DFT results

Q: What does RPBE on rescaled r2SCAN geometries give for an isolated 1.9 nm thick (10-10) slab of Os [P6_3/mmc] (thickness 16 atomic layers, two Os-terminated surfaces, each cut 0.79 Å above the underlying layer, T = 300 K, I ∥ [1-210]) (remark: not checked against measurements; functionals differ widely on its moments)?
A: The ballistic electrical conductance per unit width with a rigid -0.2 eV shift of the Fermi level is 27.1 G₀/nm, the ballistic electrical conductance per unit width with a rigid -0.1 eV shift of the Fermi level is 28.6 G₀/nm, the ballistic electrical conductance per unit width with a rigid +0.1 eV shift of the Fermi level is 28.2 G₀/nm and the ballistic electrical conductance per unit width with a rigid +0.2 eV shift of the Fermi level is 29.5 G₀/nm.

Q: What does transition-state theory on rev-vdW-DF2//r2SCAN+rVV10 give for HfI4 adsorbed on a full inhibitor layer of acetic acid (bound by AcOH → C2H3O2* + ½ H2; 7.6 per nm²), less one molecule per cell, on clean Ru(0001) surface (1.57 nm² slab cell, gas phase at 10 Pa) (remark: not checked against measurements; with estimated vibrations)?
A: The log₁₀ of the equilibrium fractional surface coverage of the undissociated molecule at 250 °C, reactions excluded is -11.0.

Task: estimate the LDA result for wurtzite ZnO doped with 33.3% Ca on the cation sites (fully relaxed, single Zn32Ca16O48 SQS) (remark: not checked against measurements).
Answer: electromechanical coupling coefficient k_t² 22.9 %

Q: What does RPBE-D3//r2SCAN+rVV10 give for B2H6 adsorption complex on hydroxylated wz-ZnO(10-10) (3.0 terminal OH/nm², 3.0 bridging OH/nm², 3.0 H2O/nm²) (coverage 0.75 per nm², reacted: 1 of its B on 1 O, rearranged, and in the adsorbate 1 B-H bond opened, and in the surface 1 O-H bond opened and 1 O-H bond formed) (remark: not checked against measurements; other products may be lower)?
A: The reactive adsorption energy relative to the gas-phase molecule (negative = exothermic) is -0.77 eV.

Task: estimate the LAK on r2SCAN geometries result for a Zn atom (bonded to 4 O; to 3 O without the defect; 2.55 Å from the defect) at interstitial H (charge -1; as a hydroxyl; nearest metals Ga at 2.4 Å, Zn at 2.6 Å, In at 2.8 Å, Zn at 3.3 Å and Zn at 3.4 Å) in InGaZnO4 (amorphous, low density, 4.75 g/cm³) (remark: such values missed their lab check; a learned potential made the glass; metals trap two of the electrons, and in HSE06 such forms are almost never as stable as charge +1; includes a lasting rearrangement of the glass).
Answer: ⁶⁷Zn quadrupole coupling constant (C_Q) -39.8 MHz

Task: estimate the B2GP-PLYP-D3(BJ)//ωB97X-D3(BJ) result for electron-impact ion-pair formation from gas-phase Nb(SH) giving Nb⁺ + SH⁻ (remark: not checked against measurements; an atom's spin-orbit lowering may be too small).
Answer: thermochemical threshold Eth(0 K) 8.12 eV

Q: What does r2SCAN+rVV10 give for a slab model of the orthorhombic Pca21 HfO2 (001) surface (free-standing, 6 cation layers) (polar axis ∥ c, 1 (O → 2 Cl)/26 Å² on each face, +/− faces defined by as-cut P) (remark: not checked against measurements; the film left that phase as it relaxed, and what it became depends on the search; rough, as the bare film leaves this phase)?
A: The E(products) − E(reactants) per O replaced by 2 Cl when the clean slab reacts with HCl and liberates H2O is -0.917 eV.

Q: What does r²SCAN give for boron substituting for magnesium neighboring titanium substituting for magnesium in B1 MgO (charge +2, C1 but nearly Cs symmetry, local vibrational mode: the highest of 4) (remark: its lab check passed, but had no case like this)?
A: The isotopic shift Δν in the harmonic approximation (¹⁰B relative to ¹¹B at the B atom of the defect) is 42.1 cm⁻¹.

Task: estimate the PBE0-D3(BJ) on r2SCAN+rVV10 geometries result for the reaction Si-N + H2 → Si-H + H-N of one molecule with one Si-N bond in SiBCN (amorphous, 8 at% H, model formula Si28B24N54C8H10) (for one 1.75 Å Si–N linkage taken as typical, its attacked Si having 4 bonds to N and its outgoing N having 1 to B and 2 to Si, at 109° and 129° to the linkage) (remark: the same calculation in r2SCAN+rVV10 missed its lab check on reaction energies; the glass is a bond-switching model; other bonds change too; this glass's gap and easiest reactions may be those of defects; the attacked bond doesn't fully break).
Answer: ΔrE relative to the infinitely separated molecule and glass, negative if exoergic 1.67 eV

Task: estimate the r2SCAN+rVV10 result for SiMeCl3 adsorbed on α-quartz SiO2(0001) with 9.7 geminal silanols per nm² (undissociated, 0.70 molecules/nm²) (remark: this method missed its lab check).
Answer: ΔE_ads (negative means binding) -0.38 eV

Task: estimate the RPBE//r2SCAN+rVV10 result for the reaction O-H* + Hf(NMe2)4 → O-Hf(NMe2)3* + HNMe2 (first ligand exchange) on hydroxylated anatase TiO2(001) surface with a terminal OH density of 4.7 nm⁻² (lateral cell area of 1.28 nm²) (remark: not checked against measurements; charge probably enters the slab's conduction band, so it's sensitive to the k-mesh and method).
Answer: energy of reaction from isolated reactants to isolated products, at the best site identified -0.54 eV

Task: estimate the PBEsol + Boltzmann transport with a constant relaxation time result for BaMg2Pb2 [P4/nmm] (after r2SCAN structural relaxation) (remark: the same calculation in r2SCAN missed its lab check on Hall coefficients for a constant mean free path; the mean Hall coefficient's sign depends on the scattering that is assumed; so anisotropic that a polycrystal's value can lie far from the mean).
Answer: ordinary Hall coefficient R0 at 295 K in a weak field parallel to a (negative for electron-like carriers) -5.08 ×10⁻¹⁰ m³/C, ordinary Hall coefficient R0 in the low-field limit (T = 295 K, H ∥ c, negative for electrons) 0.802 ×10⁻¹⁰ m³/C and ordinary Hall coefficient R0 in the weak-field limit at 295 K, averaged over directions (negative for electron-like carriers) -3.12 ×10⁻¹⁰ m³/C

Task: estimate the rev-vdW-DF2 result for the Hf_Si defect 2.6 Å beneath the Si-terminated MnP-type RhSi(011) surface (crystal axes b, a, c in order of increasing length) (remark: this method missed its lab check on pure metals).
Answer: substitution energy E_sub (Hf on the Si site, elemental solid reference states) 0.19 eV

Q: What does CCSD(T)//ωB97X-D3(BJ) give for gaseous NH2OH (name: hydroxylamine) (remark: not checked against measurements; the ion is at best metastable)?
A: The adiabatic electron affinity (anion is a weakly bound complex of fragments) is -0.07 eV and the anion vertical detachment energy (anion consists of loosely bound fragments) is 2.74 eV.

Q: What does r²SCAN give for the fcc Rh(111) / Pd3Si-terminated Fe2P-type Pd2Si(0001) junction (stacking from bottom to top, 16:3 coincidence cell, strain ≤ 2.1%, close-packed rows rotated by 21° from one crystal to the next) (remark: an idealized interface; a lower structure may exist)?
A: The Q_Bader/A of the lower Rh is -2.1 e/nm² and the Bader net charge per unit area, upper Pd2Si is 2.1 e/nm².

Task: estimate the B2GP-PLYP-D3(BJ)//ωB97X-D3(BJ) result for the formation of rearranged Al(OH2)⁻ and neutral Cl by DEA to AlCl(OH2) in the gas phase (remark: not checked against measurements).
Answer: thermochemical threshold Eth(0 K) 2.37 eV

Q: What does LAK give for LuNi2Si2 [I4/mmm] (remark: not checked against measurements)?
A: The AFS (sum of spin-up and spin-down) is 31.2 Å⁻², the Fermi velocity averaged over the Fermi surface is 5.23 ×10⁵ m/s and the DOS at EF is 0.648 states/(eV atom).

Task: estimate the r²SCAN result for the Zr adatom on Al-terminated L12 Al3Zr(110) (most stable termination, unreconstructed) (remark: not checked against measurements; uses lower magnetic states in which it wasn't relaxed).
Answer: hop-rate prefactor across [001] (Vineyard, harmonic approximation) 41 THz and absolute value of the imaginary vibrational frequency at the transition state, across [001] 1.8 THz

Task: estimate the r2SCAN ΔSCF on r2SCAN+rVV10 geometries result for an F atom (bonded to C; one of 2 alike) of intact adsorbed CF3COOH on clean α-Al2O3(0001) surface (0.73 nm⁻² coverage) (remark: not checked against measurements; at best metastable, as a reacted form is lower; a bond of the surface opens).
Answer: F 1s binding energy minus that of F bonded to C in gaseous CF3COOH -0.83 eV, initial-state component of the F 1s binding energy shift with respect to F bound to C in gaseous CF3COOH 0.06 eV and final-state component ΔE_final of the F 1s shift from F bonded to C in CF3COOH gas -0.89 eV

Q: What does PBEsol on r2SCAN geometries give for interstitial Ir in amorphous Ta2N (relaxed from the largest voids, site-averaged) (remark: not checked against measurements; a learned potential made the glass)?
A: The E_sol (ref. bulk Ir) is -0.72 eV.

Task: estimate the rev-vdW-DF2 result for CH3O(ads) on TiN(100) with N/Ti termination.
Answer: shortest O–Ti bond length between adsorbate and surface 1.85 Å, longest intra-adsorbate C-H bond length 1.11 Å and carbon–oxygen bond length in the adsorbate 1.39 Å

Q: What does r2SCAN+rVV10 give for the band of the antisymmetric C-H stretch of CH3 bonded to Si (6 modes per cell) at the reacting site after the step O-H* + SiMe3(NMe2) → O-SiMe3* + HNMe2 on (111)-oriented bixbyite In2O3 with a hydroxylated surface (bridging OH: 3.4 nm⁻²) (A_cell = 1.8 nm²) (remark: such values missed their lab check in r2SCAN+rVV10; noisy force constants; the product may have lower forms)?
A: The lowest harmonic normal-mode frequency within the band is 3048 cm⁻¹, the harmonic wavenumber of the highest mode in the band is 3096 cm⁻¹, the ω_harm for an E-field along the surface normal is 3083 cm⁻¹ and the harmonic vibrational frequency (E ∥ surface) is 3073 cm⁻¹.

Q: What does LAK + Boltzmann transport with a constant mean free path give for YWC2 [Pnma] (r2SCAN structure, axes b < a < c) (remark: not checked against measurements)?
A: The three-axis average of the transverse orbital MR at a field-mean free path product of 100 T nm is 2.3 %, the three-axis average of the transverse orbital MR at a field-mean free path product of 1000 T nm is 56 %, the longitudinal orbital MR (three-axis average, field × mean free path = 100 T nm) is 0.93 % and the longitudinal orbital MR (three-axis average, field × mean free path = 1000 T nm) is 18 %.

Q: What does r²SCAN give for N on C's site next to interstitial F in 4H-SiC [P63mc] (4H polytype, charge 0, on the C site with 4 Si at 1.89 Å)?
A: The average net Bader charge of 2 silicon atoms at a distance of 3.6 Å from the defect centre is 2.71 e, the q_Bader(C) for one atom 3.8 Å from the defect center is -2.74 e and the average net Bader charge of 2 silicon atoms at a distance of 4.1 Å from the defect centre is 2.75 e.

Q: What does r²SCAN give for an O atom (bonded to 2 In, 1 Ga and 1 Zn; 2.96 Å from the defect) at interstitial H (charge -1; as H on metal; nearest metals Zn at 1.7 Å, Zn at 1.7 Å, Zn at 2.4 Å, Zn at 3.1 Å and In at 3.1 Å) in amorphous phase of In-Ga-Zn-O with 1:3:2 cation stoichiometry (remark: not checked against measurements; a learned potential made the glass; usually not the lowest form at this charge; without the cell's charged background, about 0.2 eV higher per unit of positive charge; with the core hole its sign may differ)?
A: The initial-state contribution to the O 1s binding energy shift from the average over O atoms in the defect-free film is 0.10 eV and the initial-state oxygen 1s core-electron binding energy minus that of the same atom without the defect is -0.03 eV.

Task: estimate the transition-state theory on PBEsol result for a single iridium atom on the (211) face of tungsten (remark: the same calculation in r2SCAN+rVV10 missed its lab check on barriers; the search for paths was incomplete; a saddle lies slightly off the traced path).
Answer: single-path hopping rate in the most favorable direction at 25 °C 4.6 s⁻¹, single-path hopping rate in the most favorable direction at 100 °C 950 s⁻¹, single-path hopping rate in the most favorable direction at 250 °C 420000 s⁻¹ and single-path hopping rate in the most favorable direction at 400 °C 1.2e+07 s⁻¹

Task: estimate the rev-vdW-DF2 result for solid Mg(C8H21N2Si)2 (C8H21N2Si has SMILES CN(C)CCC[N-][Si](C)(C)C) (molecular crystal, sp. gr. P-1, Z(primitive) = 4) (remark: this method missed its lab check on differences between like compounds; this functional's sublimation energies depend on the pseudopotentials).
Answer: magnitude of the static lattice energy (vibrations neglected) 126.9 kJ/mol, sublimation enthalpy at 298 K from the static energy with a −2RT correction 121.9 kJ/mol, static sublimation energy without molecular relaxation 133.9 kJ/mol and conformational energy change from the in-crystal to the relaxed gas-phase geometry -7.0 kJ/mol

Task: estimate the r2SCAN+rVV10 with HSE06 band edges result for cobalt in an interstitial position in AlSb [F-43m] (remark: a lower state may be missing; such peaks were too low in GaN).
Answer: emission peak energy for radiative hole capture in charge state 0 1.12 eV

Task: estimate the RPBE-D3//r2SCAN+rVV10 result for SiH3(NMe2) adsorbed on Si(111), with one CH3 on each top Si atom (undissociated, 0.87 molecules/nm²) (remark: not checked against measurements).
Answer: ΔE_ads (negative means binding) -0.33 eV

Task: estimate the GGA-PBEsol result for H grain-boundary diffusion in the Σ = 11 (113)[1-10] symmetric tilt GB of FCC Rh (remark: the same calculation in r2SCAN missed its lab check).
Answer: barrier to interstitial diffusion of H along [1-10] 0.41 eV and barrier to interstitial diffusion of H along [33-2] 0.52 eV

Task: estimate the RPBE//rev-vdW-DF2 result for loss of one H atom from adsorbed CHNH2 to the surface, forming CNH2* and H*, on Al-terminated Al3Ta(110) (remark: the top lies below the separated reactants or products).
Answer: forward activation barrier from the adsorbed reactant 0.78 eV

Q: What does RPBE//r2SCAN+rVV10 give for the reaction Zr* + F* + Sn(acac)2(g) → Zr(acac)* + SnF(acac)(g) at the added Zr atom (originally bonded to 6 F) on β-ZrF4(100) with one ZrF4 adunit (A = 1.54 nm² per surface cell) (remark: not checked against measurements)?
A: The energy change on ligand uptake is -0.67 eV.